Simulation summary

KLi2PS4 in I-42m, tetragonal; SevenNet-0 (machine-learned potential); atomic volume 22.1 A^3/atom
PbHgSSe in P3m1, trigonal; r2SCAN; atomic volume 28.6 A^3/atom
TaAu in Cmme, orthorhombic, under 20 GPa pressure; LDA; atomic volume 15.7 A^3/atom
H3S2 in P1, at 1.5 GPa; HSE06+D3; atomic volume 14.0 A^3/atom
ordered In0.25Ga0.75P0.25Sb0.75 in Pmm2, orthorhombic; OFR2; atomic volume 27.5 A^3/atom
V3TaN in Pm-3m; r²SCAN+SOC; atomic volume 12.6 A^3/atom
Ti4WMo3C4 in R3m; PET-MAD-S 1.6 (machine-learned potential); atomic volume 12.5 A^3/atom
Mg2HfTiO6 in R3; HISS; atomic volume 10.6 A^3/atom